Relaxed structures from a DFT study of interstitial Na at the threading screw (c-type) dislocation in GaN (P63mc)

They can include metastable forms and reference structures, such as a clean host or a free molecule. Learned potentials proposed many of the starting structures, and made any amorphous part.

The defect in the dipole's cell (Ga336N336Na, charge -2, net moment 1 μB), relaxed in r2SCAN:
673
Lattice="17.5781 -19.2567 2.5678 20.6375 19.2567 -2.5087 0 0 10.3674" pbc="T T T"
N 16.975 10.511 -1.356
N 15.394 13.264 -1.429
N 23.315 10.57 -1.293
N 24.896 13.347 -1.283
N 20.153 10.533 -1.25
N 18.578 13.273 -1.22
N 21.733 13.319 -1.168
N 20.136 16.071 -0.974
N 23.299 16.099 -0.996
Ga 13.75 8.686 -0.929
Ga 26.501 8.772 -0.85
Ga 15.351 11.43 -0.824
Ga 15.345 5.941 -0.661
Ga 16.944 8.687 -0.692
Ga 24.917 11.496 -0.716
Ga 24.91 6.003 -0.643
Ga 20.14 8.703 -0.596
Ga 23.324 8.734 -0.649
Ga 18.547 11.432 -0.635
Ga 21.732 11.468 -0.597
Ga 16.961 14.164 -0.622
Ga 18.544 5.953 -0.507
Ga 21.735 5.971 -0.499
Ga 20.133 14.203 -0.48
Ga 23.32 14.229 -0.51
Ga 16.956 3.209 -0.324
Ga 20.15 3.219 -0.271
Ga 23.334 3.238 -0.332
Ga 18.524 16.945 -0.29
N 4.243 3.239 -0.247
Ga 21.706 16.967 -0.241
Ga 12.197 0.467 0.027
Ga 15.386 0.47 -0.001
Ga 18.572 0.471 0.01
Ga 21.747 0.481 0.015
Ga 24.906 0.51 -0.029
N 7.489 3.226 0.063
N 32.862 3.282 0.142
N 9.26 0.394 0.24
Ga 2.623 2.29 0.233
Ga 17.011 -2.277 0.332
Ga 23.385 -2.264 0.368
Ga 5.819 2.287 0.357
Ga 34.463 2.269 0.398
Ga 13.828 -2.273 0.494
N 9.046 5.936 0.502
N 31.239 5.997 0.547
Ga 26.56 -2.238 0.568
Ga 31.267 2.252 0.703
N 10.614 8.678 0.685
Ga 24.979 -5.022 0.764
N 8.948 -3.128 0.791
N 10.734 3.206 0.81
N 29.604 3.245 0.771
N 29.657 8.755 0.782
N 7.43 -5.899 0.938
Ga 12.246 -5.006 0.929
Ga 9.044 2.384 0.876
Ga 7.385 5.026 0.875
Ga 32.884 5.059 0.936
Ga 10.635 -2.232 0.951
N 12.218 5.929 0.968
N 28.062 5.992 1.005
N 13.791 8.67 1.026
Ga 28.135 -5.041 1.15
N 31.414 -3.211 1.071
Ga 8.979 7.766 1.146
N 26.481 8.751 1.104
N 15.397 11.395 1.127
Ga 10.651 -7.744 1.172
N 24.899 11.507 1.239
N 5.815 -3.151 1.323
N 15.371 5.904 1.295
N 24.905 5.959 1.312
N 16.968 8.659 1.261
N 23.316 8.721 1.304
N 18.575 11.411 1.317
N 17.027 14.115 1.328
Ga 29.74 -7.804 1.421
Ga 9.063 -4.967 1.382
N 34.584 -3.239 1.43
Ga 29.705 -2.304 1.415
N 13.798 3.129 1.439
N 26.51 3.17 1.384
Ga 10.578 5.017 1.391
Ga 29.714 5.04 1.41
N 18.555 5.918 1.448
N 20.148 8.682 1.357
N 21.733 11.472 1.356
N 23.316 14.257 1.444
Ga 7.473 -7.746 1.525
N 21.735 5.937 1.455
Ga 12.16 7.773 1.528
N 20.154 14.219 1.474
Ga 31.335 -5.06 1.64
N 28.209 0.327 1.631
N 16.973 3.158 1.633
N 23.339 3.179 1.626
Ga 28.112 7.823 1.599
Ga 13.756 10.514 1.625
N 7.163 -0.363 1.671
N 20.156 3.172 1.684
Ga 26.522 10.58 1.743
N 18.572 16.974 1.669
N 21.729 17.005 1.713
Ga 5.874 -5.017 1.796
N 1.038 -0.408 1.84
N 4.167 -0.384 1.806
Ga 15.348 7.767 1.831
Ga 15.38 13.221 1.795
Ga 7.397 -2.244 1.898
N 33.023 -0.489 1.851
N 36.111 -0.422 1.866
N 24.963 0.407 1.934
Ga 28.17 2.274 1.879
Ga 13.75 5.02 1.866
Ga 26.538 5.048 1.863
Ga 24.935 7.81 1.877
Ga 16.958 10.501 1.875
Ga 23.34 10.557 1.938
Ga 24.931 13.326 1.946
N 29.441 -0.413 1.998
N 12.25 0.289 1.982
N 15.413 0.394 1.954
N 18.587 0.416 1.965
N 21.77 0.422 1.971
Ga 18.551 7.774 1.995
Ga 21.748 7.791 2.012
Ga 20.157 10.518 1.984
Ga 18.579 13.226 2.018
Ga 32.963 -2.393 2.065
Ga 12.228 2.218 2.058
Ga 16.953 5.033 2.098
Ga 23.349 5.05 2.103
Ga 21.745 13.294 2.062
Ga 17.032 15.889 2.137
Ga 4.248 -2.272 2.189
N 2.613 2.356 2.189
Ga 20.153 5.042 2.169
Ga 23.327 16.06 2.233
N 15.401 -16.018 2.312
N 18.608 -16.018 2.253
N 17.017 -2.333 2.286
N 20.206 -2.327 2.261
N 23.403 -2.332 2.327
Ga 8.805 0.348 2.316
Ga 15.383 2.286 2.321
Ga 24.962 2.304 2.294
N 5.798 2.383 2.307
Ga 20.146 16.032 2.253
N 13.839 -2.355 2.445
Ga 18.571 2.297 2.401
Ga 21.765 2.304 2.401
N 34.442 2.352 2.36
N 17.001 -13.281 2.522
N 20.207 -13.285 2.519
N 18.614 -5.066 2.492
N 21.805 -5.069 2.529
N 26.625 -2.384 2.544
Ga 31.337 0.339 2.457
N 18.607 -10.544 2.62
N 17.016 -7.799 2.647
N 20.21 -7.807 2.622
N 15.422 -5.07 2.6
Ga 34.531 0.449 2.629
Ga 2.601 0.466 2.586
Ga 5.714 0.478 2.589
Ga 37.665 0.455 2.642
N 23.417 -13.299 2.694
N 13.81 -13.249 2.708
N 21.809 -10.553 2.688
N 15.414 -10.527 2.714
N 24.995 -5.075 2.72
Ga 17.009 -0.45 2.706
Ga 26.571 -0.454 2.703
Ga 20.188 -0.445 2.704
Ga 23.377 -0.438 2.721
Ga 17.006 -16.97 2.798
N 13.817 -7.797 2.822
N 23.405 -7.815 2.75
Ga 13.847 -0.455 2.761
N 8.959 2.272 2.833
N 31.237 2.255 2.773
N 7.415 5.056 2.829
N 25.005 -10.575 2.912
N 12.236 -5.077 2.881
N 10.682 -2.413 2.911
N 32.836 5.079 2.879
N 12.205 -10.511 2.954
N 26.583 -7.848 3.018
Ga 18.619 -3.196 2.984
Ga 21.804 -3.192 3.01
Ga 4.191 3.212 2.98
Ga 18.599 -14.221 3.071
N 10.612 -7.751 3.13
N 28.162 -5.17 3.103
Ga 15.447 -3.202 3.079
Ga 10.717 -0.528 3.115
N 9.024 7.754 3.104
Ga 15.413 -14.224 3.155
Ga 21.783 -14.224 3.153
Ga 20.195 -11.467 3.249
Ga 17.031 -5.951 3.218
Ga 20.208 -5.951 3.186
Ga 24.993 -3.18 3.167
Ga 17.013 -11.467 3.258
Ga 18.613 -8.71 3.269
Ga 21.791 -8.712 3.325
Ga 23.383 -5.952 3.302
N 9.013 -4.977 3.342
N 29.845 -2.703 3.328
Ga 7.369 3.178 3.276
Ga 32.813 3.171 3.306
Ga 23.374 -11.479 3.405
Ga 13.834 -11.443 3.43
Ga 15.435 -8.703 3.368
N 29.782 -7.842 3.376
Ga 13.856 -5.96 3.405
Ga 12.305 -3.229 3.38
N 10.622 4.964 3.352
N 29.648 5.009 3.368
Ga 24.96 -8.736 3.532
N 7.434 -7.737 3.482
N 12.201 7.737 3.486
N 28.072 7.809 3.55
Ga 12.241 -8.687 3.604
Ga 26.526 -6.004 3.588
N 31.42 -5.155 3.585
N 13.792 10.502 3.582
Ga 10.651 -11.449 3.734
Ga 28.126 -3.343 3.654
Ga 8.973 5.918 3.727
N 26.491 10.578 3.696
N 15.404 13.251 3.749
Ga 10.657 -5.919 3.751
N 5.848 -4.969 3.754
N 28 2.21 3.842
N 13.794 4.978 3.824
N 26.473 5.034 3.813
Ga 31.28 5.952 3.782
N 15.379 7.747 3.786
N 24.902 7.804 3.829
N 16.979 10.506 3.828
Ga 9.064 -8.678 3.936
Ga 28.144 -8.735 3.852
N 7.432 -2.162 3.857
Ga 29.56 -0.918 3.91
N 18.561 7.763 3.948
Ga 10.569 8.686 3.914
N 20.155 10.53 3.937
N 23.321 10.56 3.89
N 24.901 13.336 3.9
Ga 29.746 -6.002 3.995
Ga 9.081 -3.154 3.995
N 33.097 -2.534 3.975
N 12.238 2.176 4.002
Ga 10.56 3.134 4.003
Ga 29.682 3.145 4.018
N 21.735 7.784 3.964
Ga 29.701 8.734 4.01
N 18.574 13.273 3.971
N 21.736 13.314 4.016
N 4.261 -2.226 4.144
N 16.969 5.004 4.052
N 20.145 5.019 4.121
N 23.315 5.032 4.055
Ga 7.479 -5.918 4.166
N 31.367 -0.382 4.238
N 24.89 2.267 4.244
Ga 12.152 5.923 4.196
Ga 28.116 5.965 4.215
N 20.14 16.068 4.207
N 23.301 16.095 4.188
Ga 31.377 -3.333 4.31
N 15.382 2.246 4.274
Ga 13.75 8.683 4.255
Ga 26.523 8.735 4.329
N 18.56 2.262 4.355
N 21.733 2.271 4.354
Ga 15.354 11.423 4.358
Ga 5.897 -3.168 4.548
N 2.653 0.507 4.537
N 5.851 0.54 4.521
Ga 15.346 5.939 4.522
Ga 24.935 5.979 4.538
Ga 16.947 8.684 4.492
Ga 23.335 8.723 4.533
Ga 24.926 11.483 4.466
N 26.357 -0.55 4.639
N 34.547 0.5 4.559
N 37.696 0.499 4.596
Ga 26.54 3.229 4.612
Ga 20.144 8.7 4.588
Ga 18.547 11.432 4.552
Ga 21.737 11.463 4.587
Ga 16.95 14.163 4.58
N 13.775 -0.503 4.717
N 16.974 -0.489 4.66
N 20.151 -0.485 4.656
N 23.3 -0.49 4.67
Ga 13.743 3.197 4.662
Ga 18.548 5.952 4.677
Ga 21.744 5.966 4.685
Ga 20.135 14.201 4.704
Ga 23.323 14.224 4.674
N 16.999 -16.909 4.758
Ga 33.122 -0.776 4.818
N 18.597 -3.224 4.938
Ga 7.504 -0.399 4.909
Ga 27.997 0.434 4.944
N 4.241 3.241 4.938
Ga 16.957 3.208 4.86
Ga 20.153 3.218 4.912
Ga 23.344 3.23 4.853
Ga 18.526 16.937 4.891
Ga 21.706 16.965 4.945
N 18.598 -14.17 5.025
N 15.392 -3.224 5.035
N 21.798 -3.23 4.966
Ga 4.257 -0.444 5.041
N 15.399 -14.175 5.111
N 21.793 -14.167 5.106
N 20.207 -5.966 5.14
N 25.005 -3.244 5.129
Ga 1.062 -0.458 5.07
Ga 36.109 -0.474 5.102
N 10.463 -0.399 5.095
N 17.002 -11.437 5.212
N 20.202 -11.439 5.202
N 18.606 -8.701 5.222
N 17.005 -5.959 5.171
Ga 12.196 0.465 5.211
Ga 15.385 0.469 5.182
Ga 18.57 0.47 5.193
Ga 21.741 0.477 5.198
Ga 24.89 0.49 5.171
N 7.489 3.228 5.247
N 15.405 -8.69 5.32
N 21.807 -8.711 5.279
N 23.409 -5.978 5.259
N 12.167 -3.194 5.343
N 32.794 3.369 5.279
N 23.402 -11.458 5.359
N 13.802 -11.426 5.381
N 13.797 -5.948 5.361
N 9.26 0.393 5.423
Ga 2.619 2.291 5.416
Ga 18.587 -16.049 5.483
N 25.004 -8.736 5.488
N 26.603 -5.991 5.546
Ga 17.01 -2.279 5.515
Ga 20.198 -2.278 5.489
Ga 5.819 2.288 5.541
Ga 15.393 -16.062 5.554
N 12.199 -8.682 5.56
N 28.243 -3.223 5.629
Ga 23.387 -2.268 5.553
Ga 34.375 2.298 5.588
Ga 20.184 -13.297 5.748
N 10.605 -11.446 5.692
N 10.592 -5.917 5.709
Ga 18.614 -5.03 5.722
Ga 13.827 -2.276 5.678
N 9.047 5.941 5.686
N 31.212 6.033 5.74
Ga 17.001 -13.301 5.752
N 28.191 -8.751 5.81
Ga 15.429 -5.029 5.83
Ga 21.798 -5.031 5.759
Ga 26.572 -2.257 5.764
Ga 13.82 -13.295 5.925
Ga 23.368 -13.307 5.922
Ga 15.422 -10.536 5.941
Ga 18.602 -10.542 5.851
Ga 21.787 -10.546 5.918
N 9.021 -8.679 5.892
Ga 17.02 -7.782 5.877
Ga 20.203 -7.787 5.853
Ga 31.068 0.445 5.873
N 10.616 8.689 5.87
Ga 23.386 -7.793 5.98
N 29.79 -5.993 5.954
Ga 24.976 -5.029 5.951
N 8.948 -3.133 5.974
N 10.734 3.209 5.994
N 29.442 3.393 5.959
N 29.646 8.778 5.965
Ga 24.972 -10.565 6.142
Ga 13.834 -7.778 6.052
N 7.432 -5.91 6.122
Ga 12.245 -5.011 6.112
Ga 10.635 -2.234 6.135
Ga 9.044 2.386 6.06
Ga 7.386 5.029 6.059
Ga 32.891 5.126 6.102
Ga 12.235 -10.531 6.18
N 12.217 5.933 6.152
N 27.998 6.068 6.161
N 13.79 8.68 6.21
Ga 26.562 -7.803 6.251
Ga 28.149 -5.031 6.34
N 31.408 -3.25 6.253
Ga 31.191 2.66 6.32
Ga 8.982 7.772 6.33
N 26.457 8.782 6.281
N 15.394 11.416 6.312
Ga 10.65 -7.755 6.355
N 16.965 8.67 6.445
N 24.888 11.52 6.42
N 5.816 -3.155 6.506
N 15.369 5.909 6.479
N 24.871 5.996 6.49
N 20.137 8.697 6.54
N 23.3 8.738 6.485
N 18.558 11.445 6.504
N 21.723 11.482 6.539
N 16.984 14.198 6.529
Ga 29.738 -7.811 6.606
Ga 9.063 -4.972 6.566
N 13.797 3.132 6.622
N 26.43 3.261 6.561
Ga 10.578 5.019 6.574
Ga 29.637 5.158 6.616
N 18.549 5.924 6.631
N 21.721 5.949 6.637
N 23.307 14.262 6.627
Ga 7.477 -7.757 6.708
N 34.564 -3.241 6.656
Ga 29.787 -2.317 6.719
N 33.032 -0.485 6.742
Ga 12.161 7.778 6.712
N 20.143 14.232 6.656
Ga 31.349 -5.082 6.812
N 27.855 0.535 6.813
N 16.968 3.161 6.816
N 23.311 3.195 6.808
Ga 28.086 7.87 6.781
Ga 13.755 10.526 6.808
N 18.561 16.992 6.843
N 7.163 -0.365 6.854
N 20.146 3.177 6.867
Ga 26.511 10.599 6.926
N 21.717 17.005 6.899
Ga 5.876 -5.022 6.98
N 1.04 -0.409 7.024
N 4.168 -0.386 6.99
Ga 13.749 5.023 7.05
Ga 26.502 5.106 7.047
Ga 15.346 7.773 7.014
Ga 15.37 13.241 6.988
Ga 7.397 -2.246 7.082
N 30.014 -0.472 7.1
N 36.126 -0.427 7.055
N 15.409 0.395 7.138
N 18.578 0.418 7.148
N 24.892 0.424 7.126
Ga 28.07 2.364 7.097
Ga 24.918 7.835 7.06
Ga 16.952 10.513 7.059
Ga 23.329 10.57 7.121
Ga 24.924 13.334 7.13
Ga 32.92 -2.303 7.229
N 12.249 0.291 7.166
N 21.744 0.426 7.153
Ga 12.226 2.22 7.241
Ga 18.546 7.781 7.178
Ga 21.738 7.802 7.194
Ga 20.143 10.537 7.166
Ga 18.549 13.273 7.198
Ga 21.732 13.304 7.246
Ga 16.95 5.036 7.281
Ga 23.334 5.064 7.284
N 18.599 -16.019 7.439
Ga 4.248 -2.275 7.373
N 20.203 -2.326 7.445
N 2.61 2.356 7.373
Ga 20.146 5.047 7.352
Ga 20.125 16.041 7.438
Ga 23.319 16.064 7.416
N 15.369 -16.022 7.515
N 17.015 -2.332 7.47
N 23.396 -2.329 7.511
Ga 8.804 0.347 7.499
Ga 15.38 2.288 7.504
Ga 24.936 2.324 7.466
N 5.798 2.382 7.491
N 13.838 -2.353 7.629
Ga 18.565 2.299 7.584
Ga 21.751 2.308 7.583
N 34.384 2.35 7.557
N 16.998 -13.28 7.707
N 20.206 -13.284 7.703
N 18.615 -5.065 7.675
N 21.808 -5.069 7.714
N 26.622 -2.339 7.737
Ga 34.508 0.395 7.748
N 18.608 -10.543 7.804
N 17.018 -7.796 7.829
N 20.211 -7.807 7.806
N 15.422 -5.068 7.783
Ga 2.602 0.465 7.77
Ga 5.715 0.477 7.773
Ga 37.669 0.456 7.833
N 23.418 -13.295 7.879
N 13.816 -13.219 7.876
N 21.811 -10.55 7.872
N 15.417 -10.518 7.893
N 23.409 -7.81 7.935
N 25.002 -5.063 7.906
Ga 13.845 -0.453 7.945
Ga 17.003 -0.45 7.89
Ga 20.174 -0.445 7.888
Ga 23.345 -0.433 7.905
Ga 26.538 -0.402 7.879
Ga 16.989 -16.97 7.983
N 13.818 -7.793 8.005
N 8.959 2.272 8.017
N 7.416 5.056 8.013
N 25.01 -10.564 8.097
N 12.203 -10.499 8.136
N 12.235 -5.074 8.064
N 10.681 -2.411 8.094
N 32.887 5.234 8.055
N 26.596 -7.819 8.205
Ga 18.618 -3.196 8.167
Ga 21.802 -3.192 8.192
Na 31.952 0.845 8.199
N 31.153 2.863 8.197
Ga 4.19 3.212 8.163
Ga 15.404 -14.217 8.335
Ga 18.597 -14.22 8.253
Ga 21.784 -14.222 8.336
N 10.61 -7.743 8.312
N 28.193 -5.081 8.296
Ga 15.446 -3.2 8.262
Ga 24.998 -3.167 8.343
Ga 10.716 -0.526 8.298
N 9.026 7.756 8.287
Ga 17.013 -11.465 8.441
Ga 20.196 -11.466 8.433
Ga 20.21 -5.951 8.369
Ga 17.032 -5.949 8.401
Ga 15.438 -8.696 8.549
Ga 18.614 -8.708 8.452
Ga 21.795 -8.71 8.509
Ga 23.39 -5.947 8.486
N 9.011 -4.973 8.526
Ga 7.369 3.178 8.459
N 10.623 4.965 8.536
Ga 23.378 -11.473 8.588
Ga 13.839 -11.421 8.61
N 29.784 -7.816 8.563
Ga 13.857 -5.956 8.588
Ga 12.304 -3.227 8.563
Ga 32.876 3.394 8.576
N 29.561 5.213 8.562
Ga 24.97 -8.721 8.714
N 7.428 -7.726 8.665
N 29.897 -2.497 8.683
N 12.202 7.739 8.669
N 28.04 7.882 8.736
Ga 12.24 -8.676 8.788
Ga 26.555 -5.962 8.764
N 31.426 -5.111 8.765
N 13.792 10.507 8.764
Ga 10.643 -11.416 8.923
Ga 10.656 -5.913 8.934
N 5.843 -4.965 8.938
Ga 28.174 -3.229 8.853
Ga 8.974 5.919 8.91
N 26.478 10.607 8.88
Ga 28.149 -8.722 9.037
N 7.429 -2.161 9.041
N 27.98 2.348 9.045
N 13.794 4.979 9.007
N 26.445 5.089 9.007
Ga 31.271 6.006 8.953
N 15.378 7.749 8.969
N 24.888 7.827 9.015
Ga 9.06 -8.661 9.121
Ga 29.887 -0.532 9.06
N 18.557 7.766 9.131
N 21.729 7.789 9.147
Ga 10.57 8.688 9.097
Ga 29.751 -5.968 9.177
Ga 9.079 -3.151 9.179
N 32.993 -2.245 9.198
N 12.239 2.178 9.185
Ga 10.56 3.135 9.187
Ga 29.615 3.364 9.188
N 16.967 5.005 9.235
N 23.302 5.042 9.238
Ga 29.694 8.759 9.193
N 4.255 -2.225 9.328
N 20.14 5.021 9.305
Ga 7.476 -5.91 9.35
N 24.879 2.291 9.424
Ga 12.152 5.924 9.379
Ga 28.063 6.058 9.419
Ga 31.4 -3.301 9.507
N 15.382 2.246 9.458
N 18.559 2.263 9.538
N 21.729 2.273 9.538
Ga 5.893 -3.165 9.732
N 2.647 0.506 9.722
N 5.848 0.539 9.705
N 34.497 0.487 9.744
Ga 34.523 -3.233 9.85
N 16.976 -0.487 9.844
N 20.157 -0.482 9.842
N 26.422 -0.479 9.847
N 37.683 0.499 9.784
Ga 13.743 3.197 9.845
Ga 26.505 3.276 9.792
N 16.991 -16.909 9.941
N 13.775 -0.501 9.9
N 23.315 -0.482 9.859
Ga 28.08 0.504 10
N 18.599 -3.221 10.122
N 21.799 -3.226 10.149
Ga 7.503 -0.398 10.093
N 18.601 -14.17 10.208
N 15.393 -3.22 10.218
Ga 4.254 -0.444 10.224
N 31.28 0.439 10.23
N 15.402 -14.168 10.292
N 21.794 -14.168 10.289
N 20.209 -5.964 10.323
N 25.004 -3.229 10.305
Ga 1.053 -0.459 10.253
Ga 32.912 -0.5 10.29
Ga 36.078 -0.472 10.275
N 10.463 -0.397 10.279
N 17.006 -11.433 10.396
N 20.205 -11.438 10.386
N 18.609 -8.698 10.406
N 17.009 -5.952 10.354
N 23.412 -5.973 10.442
N 23.403 -11.457 10.542
N 15.414 -8.672 10.502
N 21.81 -8.709 10.463
N 13.799 -5.94 10.544
N 12.168 -3.19 10.526
N 13.824 -11.373 10.563
Ga 15.377 -16.066 10.719
Ga 18.583 -16.049 10.665
N 12.202 -8.663 10.743
N 25.005 -8.736 10.669
N 26.601 -5.99 10.721
Ga 20.199 -2.276 10.673
N 28.208 -3.231 10.803
Ga 17.007 -13.3 10.934
Ga 20.186 -13.297 10.932
N 10.605 -11.393 10.878
N 10.592 -5.908 10.893
Ga 18.616 -5.026 10.906
Ga 21.799 -5.028 10.942
Ga 18.607 -10.541 11.034
N 28.194 -8.746 10.994
Ga 20.205 -7.785 11.036
Ga 15.431 -5.025 11.014
Ga 23.369 -13.307 11.105
Ga 13.869 -13.223 11.12
Ga 15.44 -10.51 11.129
Ga 21.789 -10.545 11.101
N 9.018 -8.656 11.076
Ga 17.027 -7.773 11.062
N 29.792 -5.979 11.136
Ga 13.839 -7.768 11.236
Ga 23.388 -7.79 11.163
Ga 24.972 -10.565 11.324
Ga 12.242 -10.507 11.365
Ga 26.559 -7.804 11.431
